DFT results

- CuPt-ordered In0.5Al0.5P (space group No. 160), Sn on the P site (Sn_P) (next to 3 Al and 1 In), site fraction 1/14: r2SCAN meta-GGA net spin moment of the cell 1 μB, largest spin moment on one atom 0.281 μB
- BiSbS3, neutral antisite Sb on the S sublattice (Sb_S) (next to 1 Bi and 2 Sb) in a sheet, 20 atoms per supercell: DFT (PBE) net spin moment of the cell 0.975 μB, largest spin moment on one atom 0.106 μB